Computed values

When YThCo4B4 in P4/mmm is calculated with r2SCAN, the minimum plasma frequency over all directions is 3.26 eV, the largest principal plasma frequency is 4.20 eV, the a-axis plasma frequency is 3.26 eV, the plasma frequency along the b axis is 3.26 eV, the plasma frequency along the c axis is 4.20 eV and the v_F (rms) is 4.49 10⁵ m/s.